Simulation summary

formula, system, theory, remark, result
O-site vacancy in the amorphous phase of In₂O₃, "180-atom sample no. 3, Fermi level at the conduction band minimum, against ½O2", HISS, a learned potential made the glass; not checked against measurements, "formation energy E^f[X^q] of the lowest-energy site, q = +2 2.54 eV; formation energy E^f[X^q] of the lowest-energy site, q = 0 2.99 eV"
missing oxygen atom in a low-density amorphous InGaZnO₄ network of 5.53 g/cm³, "168-atom sample no. 5, Fermi level at the conduction band minimum, against ½O2", DFT-HSE06, a learned potential made the glass; not checked against measurements; corrected for the glass's own relaxation, "formation energy E^f[X^q] of the lowest-energy site, q = +2 2.59 eV"
oxygen vacancy in amorphous In–Ga–Zn–O (In:Ga:Zn = 2:1:1), "171-atom sample no. 4, Fermi level at the conduction band minimum, against ½O2", DFT-r2SCAN, a learned potential made the glass; not checked against measurements, "formation energy E^f[X^q] of the lowest-energy site, q = 0 2.73 eV"
hydrogen interstitial (H_i) in a-In-Ga-Zn-O with In:Ga:Zn = 10:1:1, "177-atom sample no. 1, Fermi level at the conduction band minimum, against ½H2", DD-PBE0, a learned potential made the glass; not checked against measurements; includes a lasting rearrangement of the glass, "defect formation energy at the lowest-energy site (q = -1, OH beside two trapped electrons) 0.05 eV"
interstitial H in amorphous In-Ga-Zn oxide (In:Ga:Zn = 3:1:2), "168-atom sample no. 5, Fermi level at the conduction band minimum, against ½H2", DD-PBE0, a learned potential made the glass; not checked against measurements, "formation energy E^f[X^q] of the lowest-energy site, q = +1 -0.77 eV; formation energy at the most stable site in charge state -1 (hydride only at charge -1) 0.60 eV; defect formation energy at the lowest-energy site (q = -1, OH beside two trapped electrons) 0.17 eV"
oxygen vacancy in amorphous In–Ga–Zn–O (In:Ga:Zn = 5:1:6), "162-atom sample no. 5, Fermi level at the conduction band minimum, against ½O2", DFT-r2SCAN, a learned potential made the glass; not checked against measurements, "formation energy E^f[X^q] of the lowest-energy site, q = +2 1.86 eV; formation energy E^f[X^q] of the lowest-energy site, q = 0 2.83 eV"
oxygen vacancy in amorphous In–Ga–Zn–O (In:Ga:Zn = 1:3:2), "168-atom sample no. 6, Fermi level at the conduction band minimum, against ½O2", DD-PBE0, a learned potential made the glass; not checked against measurements, "formation energy E^f[X^q] of the lowest-energy site, q = +2 3.73 eV; formation energy E^f[X^q] of the lowest-energy site, q = 0 2.60 eV"
missing oxygen atom in amorphous In-Ga oxide with an In-to-Ga atomic ratio of 1:2, "180-atom sample no. 5, Fermi level at the conduction band minimum, against ½O2", HSE06 (relaxed in HSE06), a learned potential made the glass; not checked against measurements, "formation energy E^f[X^q] of the lowest-energy site, q = +2 2.51 eV; formation energy E^f[X^q] of the lowest-energy site, q = 0 2.72 eV"
hydrogen interstitial (H_i) in a-In-Ga-Zn-O with In:Ga:Zn = 1:1:4, "mean over samples, Fermi level at the conduction band minimum, against ½H2", DD-PBE0, a learned potential made the glass; not checked against measurements, "formation energy E^f[X^q] of the lowest-energy site, q = +1 -0.62 eV; formation energy at the most stable site in charge state -1 (hydride only at charge -1) 0.19 eV"
hydrogen interstitial (H_i) in a-In-Ga-Zn-O with In:Ga:Zn = 1:4:1, "174-atom sample no. 4, Fermi level at the conduction band minimum, against ½H2", DFT-r2SCAN, a learned potential made the glass; not checked against measurements, "formation energy E^f[X^q] of the lowest-energy site, q = +1 -1.08 eV; formation energy at the most stable site in charge state -1 (hydride only at charge -1) 0.89 eV; defect formation energy at the lowest-energy site (q = -1, OH beside two trapped electrons) 0.07 eV"
missing oxygen atom in amorphous In-Ga oxide with an In-to-Ga atomic ratio of 3:1, "180-atom sample no. 8, Fermi level at the conduction band minimum, against ½O2", DFT-HSE06, a learned potential made the glass; not checked against measurements, "formation energy E^f[X^q] of the lowest-energy site, q = 0 2.27 eV"
hydrogen interstitial (H_i) in a-In-Ga-Zn-O with In:Ga:Zn = 3:2:1, "174-atom sample no. 2, Fermi level at the conduction band minimum, against ½H2", DD-PBE0, a learned potential made the glass; not checked against measurements, "formation energy E^f[X^q] of the lowest-energy site, q = +1 -0.74 eV; formation energy at the most stable site in charge state -1 (hydride only at charge -1) 0.31 eV"
interstitial hydrogen in amorphous gallium zinc oxide (Ga:Zn = 5:1), "174-atom sample no. 1, Fermi level at the conduction band minimum, against ½H2", DFT-HSE06, a learned potential made the glass; not checked against measurements, "formation energy E^f[X^q] of the lowest-energy site, q = +1 -0.57 eV; formation energy at the most stable site in charge state -1 (hydride only at charge -1) 0.32 eV"
hydrogen interstitial (H_i) in a-In-Ga-Zn-O with In:Ga:Zn = 2:1:2, "161-atom sample no. 2, Fermi level at the conduction band minimum, against ½H2", DD-PBE0, a learned potential made the glass; not checked against measurements, "formation energy E^f[X^q] of the lowest-energy site, q = +1 -1.03 eV; formation energy at the most stable site in charge state -1 (hydride only at charge -1) 0.33 eV"
missing oxygen atom in amorphous Ga-Zn oxide with an Ga-to-Zn atomic ratio of 2:1, "168-atom sample no. 5, Fermi level at the conduction band minimum, against ½O2", HSE06 (relaxed in HSE06), a learned potential made the glass; not checked against measurements; corrected for the glass's own relaxation, "formation energy E^f[X^q] of the lowest-energy site, q = 0 2.87 eV"
an O vacancy in amorphous In-Zn oxide (In:Zn = 1:2), "156-atom sample no. 5, Fermi level at the conduction band minimum, against ½O2", HISS, a learned potential made the glass; not checked against measurements, "formation energy E^f[X^q] of the lowest-energy site, q = +2 3.05 eV; formation energy E^f[X^q] of the lowest-energy site, q = 0 2.71 eV"
interstitial hydrogen in amorphous gallium zinc oxide (Ga:Zn = 1:5), "150-atom sample no. 6, Fermi level at the conduction band minimum, against ½H2", DFT-r2SCAN, a learned potential made the glass; not checked against measurements, formation energy at the most stable site in charge state -1 (hydride only at charge -1) 0.86 eV
O-site vacancy in the amorphous phase of Ga₂O₃, "180-atom sample no. 7, Fermi level at the conduction band minimum, against ½O2", HSE06 (relaxed in HSE06), a learned potential made the glass; not checked against measurements, "formation energy E^f[X^q] of the lowest-energy site, q = +2 3.29 eV"
hydrogen interstitial (H_i) in a-In-Ga-Zn-O with In:Ga:Zn = 4:2:3, "168-atom sample no. 5, Fermi level at the conduction band minimum, against ½H2", HISS, a learned potential made the glass; not checked against measurements, "formation energy E^f[X^q] of the lowest-energy site, q = +1 -0.98 eV; formation energy at the most stable site in charge state -1 (hydride only at charge -1) 0.47 eV"
hydrogen interstitial (H_i) in a-In-Ga-Zn-O with In:Ga:Zn = 3:1:1, "168-atom sample no. 2, Fermi level at the conduction band minimum, against ½H2", DFT-r2SCAN, a learned potential made the glass; not checked against measurements; the trap may ionise in a larger cell, "defect formation energy at the lowest-energy site (q = -1, OH beside two trapped electrons) 0.50 eV"
interstitial hydrogen in amorphous indium tin oxide (In:Sn = 9:1), "153-atom sample no. 5, Fermi level at the conduction band minimum, against ½H2", DFT-r2SCAN, a learned potential made the glass; not checked against measurements; the trap may ionise in a larger cell, "defect formation energy at the lowest-energy site (q = -1, OH beside two trapped electrons) 1.16 eV"
interstitial hydrogen in amorphous gallium zinc oxide (Ga:Zn = 1:2), "mean over samples, Fermi level at the conduction band minimum, against ½H2", HSE06 (relaxed in HSE06), a learned potential made the glass; not checked against measurements, "formation energy E^f[X^q] of the lowest-energy site, q = +1 -0.71 eV; formation energy at the most stable site in charge state -1 (hydride only at charge -1) 0.08 eV"
interstitial hydrogen in amorphous indium zinc oxide (In:Zn = 2:1), "168-atom sample no. 6, Fermi level at the conduction band minimum, against ½H2", DFT-HSE06, a learned potential made the glass; not checked against measurements; includes a lasting rearrangement of the glass, "defect formation energy at the lowest-energy site (q = -1, OH beside two trapped electrons) 0.45 eV"
missing oxygen atom in amorphous In-Zn oxide with an In-to-Zn atomic ratio of 1:5, "150-atom sample no. 1, Fermi level at the conduction band minimum, against ½O2", HISS, a learned potential made the glass; not checked against measurements, "formation energy E^f[X^q] of the lowest-energy site, q = 0 2.49 eV"